1. TaPt3 (Pm-3m), -2% biaxial strain in the (110) plane: DFT-HSE06 calculated bandgap energy 0.0 eV
2. LuCrRh6 (P4/mmm): DFT-PBEsol calculated bandgap energy 0.0 eV
3. ordered Hg0.4Cd0.6Te (R3m), +2% biaxial strain in the (11-20) plane, other dimensions held: DFT-HSE06 calculated bandgap energy 0.5 eV
4. RbAuF4 (P4/mmm), at 10 GPa: r²SCAN+D3(BJ) calculated bandgap energy 0.0 eV
5. scheelite SrWO4, -3.6% biaxial strain in the (110) plane: DFT-HSE06 calculated bandgap energy 5.9 eV
6. CrP2Se6 (R3), -1.5% biaxial strain in the (0001) plane: rev-vdW-DF2 calculated bandgap energy 0.0 eV
7. MnAg3Se4 (I-42m), no spin: DFT (LDA) calculated bandgap energy 0.0 eV
8. ordered Hg0.8Cd0.2Se0.1S0.5Te0.4 (Cm), on the lattice of Pb8Cd2SeS5Te4: DFT-HSE06 calculated bandgap energy 0.0 eV
9. PbSnZnSe3 (I4mm): r²SCAN+rVV10 calculated bandgap energy 0.0 eV
10. ordered In0.5Ga0.5Al5N5As (P1), +3% uniaxial strain along [100]: rMS-RPBEl calculated bandgap energy 0.0 eV
11. IrIn2 (Fm-3m), on the lattice of IrPb2: sX-LDA calculated bandgap energy 0.0 eV
12. Cs2Cu2CrTe4 (C2/m): DFT-HSE06 calculated bandgap energy 0.0 eV
13. KS3 (C2): B1WC calculated bandgap energy 2.8 eV
14. U2Fe2Ga (P4/mbm): rMS-RPBEl calculated bandgap energy 0.0 eV
15. Mo2TiS6 (P-31m), on the lattice of Hf2TiS6: rev-vdW-DF2 calculated bandgap energy 0.0 eV
16. CB4Cl6O (R3m), at 1.5 GPa: GW (G0W0@HSE06) calculated bandgap energy 7.1 eV
17. Sr4N2HCl (R-3m): DFT-r2SCAN calculated bandgap energy 2.2 eV
18. C6H12Se2 (P-1), at 1.5 GPa: HSE06+D3 calculated bandgap energy 2.6 eV
19. TiWRu3Co3 (P-4m2), -1% biaxial strain in the (100) plane: DFT-r2SCAN calculated bandgap energy 0.0 eV
20. Zr3Au2In (P4/mmm), -1% uniaxial strain along [001]: DFT-r2SCAN calculated bandgap energy 0.0 eV
21. ordered Sn2CdS1.5Te1.5 (P2/m): mBJ calculated bandgap energy 0.0 eV
22. La2AlTe (R-3m): PBEsol+SOC calculated bandgap energy 0.0 eV
23. ordered Hg0.25Zn0.75S0.25Te0.75 (R3m): WC calculated bandgap energy 0.0 eV
24. BiOF (R-3m): DD-r²SCANH calculated bandgap energy 4.7 eV [experiment: BiOF (P4/nmm): band gap 3.64 eV]
25. VAlO3 (P63/mmc), spins up-down-up-down: DFT-HSE06 (remark: doubtful) calculated bandgap energy 3.0 eV
26. Mg2AlSi2 (Immm): DFT-HSE06 calculated bandgap energy 0.0 eV
27. In2GaN3 (P-4m2): r²SCAN0 calculated bandgap energy 2.0 eV
28. LaPdSi2 (Cmcm), +2.25% biaxial strain in the (001) plane, other dimensions held: r²SCAN+SOC calculated bandgap energy 0.0 eV
29. fcc Ar (Fm-3m): rVV10 calculated bandgap energy 8.3 eV [experiment: band gap 14.17 eV (solid, exciton absorption spectrum)]
30. D022 NbAl3, +0.75% shear strain between [100] and [001]: HISS calculated bandgap energy 0.0 eV [experiment: unstrained NbAl3 (phase not stated): band gap 0 eV (metallic, no gap)]
31. AgS2TaO7 (Cmcm): GW (G0W0@PBE) calculated bandgap energy 4.4 eV
32. Ga2Se2Te (I41md), +1% biaxial strain in the (100) plane, other dimensions held: DFT-HSE06 calculated bandgap energy 2.6 eV